Simulation summary

Crystal & Symmetry & System & Functional & Remark & Result \\
\hline
α-Al2O3 & R-3c & Ge on Al's site next to Mg on Al's site, charge -1, spin 1/2, about C3 symmetry, nucleus: O with 3 Al at 1.82 to 1.94 Å and 1 Ge at 2.04 Å, 2.04 Å from the atom with the most spin, mean of 3 alike & DD-PBE0 on HSE06 geometries & this charge is never the stable one & ¹⁷O Fermi contact term -138 MHz; ¹⁷O dipolar hyperfine coupling T (A∥ = a$_{iso}$ + 2T) -19.9 MHz; nuclear quadrupole coupling constant of ¹⁷O 2.44 MHz; N↑ − N↓ in the atom's Voronoi cell 0.121 electrons \\
GaAlAs$_2$:Si (P-4m2, [Si] = 3.4×10²⁰ cm⁻³, 1.56% of As sites) & - & ordered alloy phase, periodic dopants in the neutral charge state, undoped r2SCAN lattice vectors, spin-orbit effects omitted & TASK on r2SCAN geometries & not checked against measurements & ΔE$_{VBM}$ (doped minus undoped, host cores aligned) 0.100 eV; VBM spectral weight 88 %; VBM weight on Si 5.2 %; dopant-induced CB edge shift (host-core reference) 0.036 eV; unfolded spectral weight of the conduction band minimum 99 %; Si character at the bottom of the conduction band 0.2 % \\
β-Si$_3$N$_4$(0001) with respective NH$_2$ and NH surface densities of 6.0 and 6.0 nm⁻² & - & reaction N-SiH2(NHtBu)* + H → N-SiH(NHtBu)* + H2 (hydrogen abstraction by a radical; following N-H* + SiH2(NHtBu)2 → N-SiH2(NHtBu)* + tBuNH2; the grafted Si is bonded to one NH of the surface), simulation box cross-sectional area: 1.50 nm2 & r2SCAN+rVV10 & - & highest occupied orbital energy E$_{HOMO}$ of the reacted slab (vacuum level at zero, any gaseous product desorbed) -4.03 eV; vacuum-referenced LUMO level of the slab after the step and desorption of any gaseous product -1.83 eV; change in slab dipole per cell along the outward normal from before to after the step, once any volatile product has left -0.03 e Å \\
Ge-substituted AlP (F-43m, Al-site dopant fraction 6.25%, dopant concentration 1.5×10²¹ cm⁻³) & - & periodically doped with neutral impurities, r2SCAN cell parameters from before doping, excluding SOC & HSE06 on r2SCAN geometries & not checked against measurements & Fermi level referenced to the CBM in the charged, jellium-compensated undoped cell with as many conduction electrons 0.548 eV \\
β2(2×4) reconstruction of otherwise bare InAs(001) & - & reaction C2H5* → C2H5(g) (desorption of a radical) at a surface In atom at the trench's edge, an adjacent As free of adsorbates, cell area 2.96 nm² & RPBE//r2SCAN+rVV10 & not checked against measurements & reaction energy for desorption 0.66 eV \\
4H-silicon carbide & - & aluminum on the silicon site adjacent to fluorine on the carbon site, 4H polytype, charge +1, spin 1/2, on the hexagonal site of Si and the quasi-cubic site of C, about Cs symmetry, nucleus: Si with 3 C at 1.83 to 1.85 Å, with the most spin, mean of 2 alike & DD-PBE0 on HSE06 geometries & this charge is never the stable one; the isotropic part lacks core polarization & isotropic HFCC of ²⁹Si -102 MHz; anisotropic HF interaction constant b for ²⁹Si (defined by A∥ = a + 2b) -32.4 MHz \\
hafnon (hafnium silicate) & - & copper on the hafnium site, charge 0, spin 3/2, about Cs symmetry, nucleus: Hf with 8 O at 2.08 to 2.27 Å, 3.85 Å from the atom with the most spin & r2SCAN on HSE06 geometries & hardly checked against measurements for such a metal; a lower, rearranged state exists; the ground state is unsure; the isotropic part lacks core polarization & isotropic hyperfine coupling constant of ¹⁷⁷Hf -5.59 MHz; dipolar ¹⁷⁷Hf hyperfine coupling constant T (A∥ = a$_{iso}$ + 2T) -0.19 MHz \\
anatase titanium dioxide & - & iron on the titanium site, spin-polarized, total moment 4 μB at charge state +2 and 3 μB at charge state +1 & HISS & the same atoms are lower as another defect; the spin is unsure; a lower electronic state was found; from an extrapolated curve; such barriers missed their lab check, and real ones can be far lower & classical activation energy for electron capture at charge +2, from the CC diagram 0.69 eV \\